Calculated properties

formula	symmetry	theory	remark	result
MgHgZn2Te4 (magnesium mercury zinc telluride)	Ama2, orthorhombic	PBEsol	-	ΔE vs. I-42m order 1.898 meV/atom; hole effective mass (harmonic mean over directions) 0.168 mₑ
ZnIn2SnP4 (zinc indium tin phosphide)	Amm2, orthorhombic	PBEsol	-	ΔE vs. I-42m order 23.73 meV/atom
Cd4AsSe2I	Ama2, orthorhombic	revTPSS	doubtful: it includes the strain energy of another functional's geometry	ΔE vs. I-42m order 5.428 meV/atom
Zn4S2SeTe	C2, monoclinic	r2SCAN	-	ΔE vs. I-42m order -10.94 meV/atom
Ag2HgSnTe4 (silver mercury tin telluride)	Pmm2, orthorhombic	SevenNet-0 (machine-learned potential)	-	ΔE vs. I-42m order 13.13 meV/atom
Ga2AlTe4 (gallium aluminum telluride)	P1, triclinic	WC	doubtful: it includes the strain energy of another functional's geometry	ΔE vs. I-42m order 9.638 meV/atom
Cu2CdGeTe4	P1	optB86b-vdW	doubtful: it includes the strain energy of another functional's geometry	ΔE vs. I-42m order 45.84 meV/atom
Cu2HgSnTe4 (copper mercury tin telluride)	Aem2, orthorhombic	BEEF-vdW	-	ΔE vs. I-42m order 8.262 meV/atom